Calculated properties

Within r2SCAN+rVV10, Tl(IO3)3 [R-3] is found to have a χ (monolayer) of 4.14 eV, a layer thickness between outermost atomic planes of 3.23 angstrom, a single-layer strain on separation from the parent crystal of 0.5 %, a bulk interlayer spacing of 4.72 angstrom and a distance of closest approach between atoms of different layers of 2.79 angstrom.
RbSnH [P21/m] was studied in r2SCAN+rVV10, where its χ (monolayer) equals 1.64 eV, its layer thickness between outermost atomic planes equals 4.11 angstrom, its bulk interlayer spacing equals 6.88 angstrom and its distance of closest approach between atoms of different layers equals 3.96 angstrom.
Within r2SCAN+rVV10, ScTaS4 [C2/m] is found to have a χ (monolayer) of 5.98 eV, a layer thickness between outermost atomic planes of 2.86 angstrom, a single-layer strain on separation from the parent crystal of 0.0 %, a bulk interlayer spacing of 5.79 angstrom and a distance of closest approach between atoms of different layers of 3.55 angstrom.
LuOAt [P4/nmm] was studied in r2SCAN+rVV10, where its χ (monolayer) equals 2.62 eV, its layer thickness between outermost atomic planes equals 6.06 angstrom, its single-layer strain on separation from the parent crystal equals 0.0 %, its bulk interlayer spacing equals 9.43 angstrom and its distance of closest approach between atoms of different layers equals 4.35 angstrom.
Within r2SCAN+rVV10, monoclinic As1 S2 Sb2 [C2/m, no. 12] is found to have a χ (monolayer) of 3.47 eV, a layer thickness between outermost atomic planes of 2.78 angstrom, a bulk interlayer spacing of 5.44 angstrom and a distance of closest approach between atoms of different layers of 3.42 angstrom.
Within r2SCAN+rVV10, NaB3H8 [Pmmn] is found to have a χ (monolayer) of 1.10 eV, a layer thickness between outermost atomic planes of 2.81 angstrom, a bulk interlayer spacing of 3.76 angstrom and a distance of closest approach between atoms of different layers of 2.35 angstrom.
Within r2SCAN+rVV10, triclinic Au1 O3 Se1 [P1̄, no. 2] is found to have a χ (monolayer) of 4.56 eV, a layer thickness between outermost atomic planes of 4.46 angstrom, a bulk interlayer spacing of 6.32 angstrom and a distance of closest approach between atoms of different layers of 3.02 angstrom.
trigonal I2 Yb1 [P3̄m1, no. 164] was studied in r2SCAN+rVV10, where its χ (monolayer) equals 2.68 eV, its layer thickness between outermost atomic planes equals 3.59 angstrom, its single-layer strain on separation from the parent crystal equals 0.0 %, its bulk interlayer spacing equals 6.98 angstrom and its distance of closest approach between atoms of different layers equals 4.25 angstrom.
Within r2SCAN+rVV10, monoclinic As2 Au3 F18 [P2₁/c, no. 14] is found to have a χ (monolayer) of 8.15 eV, a net magnetisation M of the isolated layer of 0.00 μB per formula unit, a layer thickness between outermost atomic planes of 8.26 angstrom, a bulk interlayer spacing of 7.62 angstrom and a distance of closest approach between atoms of different layers of 2.68 angstrom.
monoclinic Br1 In1 Pb1 S2 [P2₁/m, no. 11] was studied in r2SCAN+rVV10, where its χ (monolayer) equals 3.93 eV, its layer thickness between outermost atomic planes equals 6.14 angstrom, its bulk interlayer spacing equals 6.34 angstrom and its distance of closest approach between atoms of different layers equals 3.43 angstrom.
Within r2SCAN+rVV10, monoclinic Cl6 Hg2 Sr1 [C2/m, no. 12] is found to have a χ (monolayer) of 5.00 eV, a layer thickness between outermost atomic planes of 5.93 angstrom, a bulk interlayer spacing of 8.65 angstrom and a distance of closest approach between atoms of different layers of 3.28 angstrom.
Bi2AsS2 [C2/m] was studied in r2SCAN+rVV10, where its χ (monolayer) equals 3.31 eV, its layer thickness between outermost atomic planes equals 2.76 angstrom, its bulk interlayer spacing equals 5.42 angstrom and its distance of closest approach between atoms of different layers equals 3.30 angstrom.
Within r2SCAN+rVV10, monoclinic F6 In1 Ir1 [C2/m, no. 12] is found to have a χ (monolayer) of 4.52 eV, a layer thickness between outermost atomic planes of 2.55 angstrom, a bulk interlayer spacing of 4.01 angstrom and a distance of closest approach between atoms of different layers of 2.76 angstrom.
rhombohedral P2 S6 Sn1 [R3, no. 146] was studied in r2SCAN+rVV10, where its χ (monolayer) equals 4.78 eV, its layer thickness between outermost atomic planes equals 3.31 angstrom, its single-layer strain on separation from the parent crystal equals 0.2 %, its bulk interlayer spacing equals 6.49 angstrom and its distance of closest approach between atoms of different layers equals 3.75 angstrom.
Within r2SCAN+rVV10, Ca3HgBr8 [R-3m] is found to have a χ (monolayer) of 4.95 eV, a layer thickness between outermost atomic planes of 3.18 angstrom, a single-layer strain on separation from the parent crystal of -0.3 %, a bulk interlayer spacing of 6.28 angstrom and a distance of closest approach between atoms of different layers of 3.92 angstrom.
MnGeS4 [C2/m] was studied in r2SCAN+rVV10, where its χ (monolayer) equals 5.96 eV, its layer thickness between outermost atomic planes equals 2.71 angstrom, its bulk interlayer spacing equals 5.76 angstrom and its distance of closest approach between atoms of different layers equals 3.60 angstrom.